DFT results

derived from r2SCAN and from AFQMC on cohesion (with the RPA's size correction) gives ilmenite NaSbO3 an AFQMC cohesive energy density of 0.323 eV/Å³.